Task: estimate the WC result for K2TiBr4I2 in No. 12 (remark: doubtful).
Answer: hole effective mass (harmonic mean over directions) 1.567 mₑ

Q: What does AM05 give for the magnesium beryllium cadmium telluride MgBeCd2Te4 in No. 156?
A: The hole effective mass (harmonic mean over directions) is 0.307 mₑ.

Q: What does DFT-PBEsol give for ordered Cu2MgSi0.5Ge0.5S4 in No. 38?
A: The hole effective mass (harmonic mean over directions) is 0.514 mₑ.

Q: What does PBEsol+D3(BJ) give for the strontium gold bismuth oxide Sr2AuBiO6 in No. 12?
A: The hole effective mass (harmonic mean over directions) is 3.019 mₑ.

Q: What does LAK give for the bismuth scandium oxide BiScO3 in No. 160?
A: The hole effective mass (harmonic mean over directions) is 2.552 mₑ.

Task: estimate the DFT (r2SCAN) result for ordered Mg0.2Zn0.8O in No. 71 ((001) in-plane biaxial strain of -1%).
Answer: hole effective mass (harmonic mean over directions) 1.022 mₑ, energy relative to the unstrained structure 2.120 meV atom⁻¹ and half-trace of the in-plane stress tensor (compression negative) -3.510 GPa

Q: What does HLE17 give for Cs3SbO4 in No. 44 (remark: doubtful)?
A: The hole effective mass (harmonic mean over directions) is 6.863 mₑ.

Q: What does vdW-DF give for scheelite SrWO4 in I41/a (+1.5% shear strain between [001] and [100]) (remark: doubtful)?
A: The hole effective mass (harmonic mean over directions) is 3.000 mₑ.